Simulation summary

## Tl3ScSb2Se6 in C2/m
r2SCAN + spin-orbit coupling results
spin splitting of the valence band: 0.00 meV
valence-band spin-splitting coefficient α: 0.00 eV Å
magnitude of the conduction-band spin splitting: 0.00 meV
conduction-band spin-splitting coefficient α: 0.00 eV Å

## AlBS3 in Cmc21
r2SCAN + spin-orbit coupling results
spin splitting of the valence band: 0.00 meV
magnitude of the conduction-band spin splitting: 0.00 meV

## LiInP2O7 in P21
r2SCAN + spin-orbit coupling results
spin splitting of the valence band: 1 meV
magnitude of the conduction-band spin splitting: 0.00 meV

## ZrSn2F8 in C2/m
r2SCAN + spin-orbit coupling results
spin splitting of the valence band: 0.00 meV
valence-band spin-splitting coefficient α: 0.00 eV Å
magnitude of the conduction-band spin splitting: 0.00 meV
conduction-band spin-splitting coefficient α: 0.00 eV Å

## YSiF7 in P21/c
r2SCAN + spin-orbit coupling results
spin splitting of the valence band: 0.00 meV
valence-band spin-splitting coefficient α: 0.00 eV Å
magnitude of the conduction-band spin splitting: 0.00 meV
conduction-band spin-splitting coefficient α: 0.00 eV Å

## Mg3HgBr8 in R-3m
r2SCAN + spin-orbit coupling results
spin splitting of the valence band: 0.00 meV
valence-band spin-splitting coefficient α: 0.00 eV Å
magnitude of the conduction-band spin splitting: 0.00 meV
conduction-band spin-splitting coefficient α: 0.00 eV Å

## ordered Ge0.5Si0.5F3 in Fmmm
r2SCAN + spin-orbit coupling results
spin splitting of the valence band: 0.00 meV
valence-band spin-splitting coefficient α: 0.00 eV Å
magnitude of the conduction-band spin splitting: 0.00 meV
conduction-band spin-splitting coefficient α: 0.00 eV Å

## Na2ThAs2 in P-3m1
r2SCAN + spin-orbit coupling results
spin splitting of the valence band: 0.00 meV
valence-band spin-splitting coefficient α: 0.00 eV Å
magnitude of the conduction-band spin splitting: 0.00 meV
conduction-band spin-splitting coefficient α: 0.00 eV Å

## ordered Mg0.5Cd0.5O in Cm
r2SCAN + spin-orbit coupling results
spin splitting of the valence band: 0.00 meV
valence-band spin-splitting coefficient α: 0.08 eV Å
magnitude of the conduction-band spin splitting: 0.00 meV

## C10H6N8 in P21/c
r2SCAN + spin-orbit coupling results
spin splitting of the valence band: 0.00 meV
valence-band spin-splitting coefficient α: 0.00 eV Å
magnitude of the conduction-band spin splitting: 0.00 meV
conduction-band spin-splitting coefficient α: 0.00 eV Å

## SrZr(AsO4)2 in C2/m
r2SCAN + spin-orbit coupling results
spin splitting of the valence band: 0.00 meV
valence-band spin-splitting coefficient α: 0.00 eV Å
magnitude of the conduction-band spin splitting: 0.00 meV
conduction-band spin-splitting coefficient α: 0.00 eV Å

## SiSeS in Cmmm
r2SCAN + spin-orbit coupling results
spin splitting of the valence band: 0.00 meV
valence-band spin-splitting coefficient α: 0.00 eV Å
magnitude of the conduction-band spin splitting: 0.00 meV
conduction-band spin-splitting coefficient α: 0.00 eV Å